DFT results

With r²SCAN+rVV10, we obtain for K4PoSe [No. 123] a valence-band hole effective mass within the ab plane of 2.0 m0.

Calculations on RbNaLa2Br8 [P2/m] with r²SCAN+rVV10 yield a number of electrons in occupied 4p states per Rb atom of 6.0, a mean energy of the filled rubidium 4p states measured from the valence band edge of -8.67 eV, a number of electrons in occupied 5d states per La atom of 1.6, a number of electrons in occupied 4f states per La atom of 0.2, a mean energy of the filled lanthanum 4f states measured from the valence band edge of -0.74 eV and a number of electrons in occupied 4p states per Br atom of 5.5.

With hybrid DFT (HSE06), we obtain for NaTl2RuF6 [No. 225] a calculated Eg (direct) of 2.72 eV.

With DFT (r2SCAN), we obtain for Nb2MoSi2 [No. 127] a calculated band gap of 0.00 eV.